{"formula": "GaZn₃Pt₄Sr₂", "sg": "P4̄m2, tetragonal", "case": "neutral Pt on the Zn site (PtZn) (5-fold site), 30-atom cell, from the pure elements", "xc": "DFT-r2SCAN", "formation enthalpy [eV]": 0.6}
{"formula": "Mo7RuN8", "sg": "P3m1", "case": "F substituting for N (site 4 of 4), 1 in 16", "xc": "r²SCAN+D3(BJ)-ATM", "electronic density of states near the Fermi level (within about 0.4 eV) [states/eV per atom]": 0.387}